Q: What does ωB97M-V//r2SCAN+rVV10 give for the reaction O-SiH2(NEt2)* + H → O-SiH(NEt2)* + H2 (hydrogen abstraction by a radical; following O-H* + SiH2(NEt2)2 → O-SiH2(NEt2)* + HNEt2; the grafted Si is bonded to one O of the surface) on α-cristobalite SiO2(101) with 4.9 single silanols per nm² (1.63 nm² cell) (remark: not checked against measurements)?
A: The adsorption energy before reaction (negative if bound) is 0.06 eV, the reaction energy (from the separated reactants to the separated products) is -0.44 eV, the reaction energy (from the separated reactants to the adsorbed products, before desorption) is -0.49 eV and the desorption energy of the gaseous product is 0.06 eV.

Q: What does r2SCAN give for polar orthorhombic (Pca21) HfO$_{2}$ with Ca on 3.12% of the cation sites and compensating vacancies on 1.56% of the O sites ((111) film at 0% biaxial strain, one quasi-random Hf31CaO63 cell, single domain, axis 1 the long one and 3 along the polarization as counted from fluorite) (remark: not checked against measurements)?
A: The elastic constant C44 is 91 GPa, the elastic constant C55 is 84 GPa and the elastic constant C66 is 123 GPa.

Q: What does B2GP-PLYP-D3(BJ)//ωB97X-D3(BJ) give for dissociative electron attachment to gas-phase ZnBrI yielding Br⁻ and ZnI (remark: not checked against measurements)?
A: The thermochemical threshold energy at 0 K is 0.50 eV.

Q: What does DLPNO-CCSD(T)/CBS//B3LYP-D4 plus ωB97M-V/SMD solvation give for Si-O hydrolysis of Si(NH$_{2}$)$_{3}$-OSiH$_{3}$ (SiON cluster model) by H2O(l) (3 further explicit waters, in pure water, a second alternative to the lowest path found, associative path) (remark: this method missed its lab check)?
A: The Gibbs energy barrier at 25 °C (largest rise from the reactants or any minimum reached first) is 89.2 kJ/mol.